Simulation summary

- free-standing ZrO2 slab (parent phase: polar orthorhombic Pca21, orientation: (100), cation layers: 6), polar axis c, 1×2 cell, bare, doped with 1 Al for Zr and 1 F for O per 51 Å² cell, dopants in the outermost cation layer: r2SCAN+rVV10 (remark: this method missed its lab check; the doped film is only metastable; the doped film is only metastable with the dopants in the middle) dopant site energy relative to the mid-film position (negative = more stable) -1.413 eV per Al
- unsupported (001) nanosheet comprising 6 cationic layers of m-HfO2 (P21/c), 2×1 cell, bare, doped with 1 Al for Hf and 1 F for O per 53 Å² cell, dopants in the outermost cation layer: r2SCAN+rVV10 (remark: this method missed its lab check; includes a lasting rearrangement of the host) dopant site energy relative to the mid-film position (negative = more stable) -1.999 eV per Al